Crystal, Symmetry, Functional, Result
BaMgSiS4, Ama2, HSE, theoretical Eg (direct) 4.36 eV
FePdCu, P3m1, r²SCAN, ΔHf 0.01 eV per atom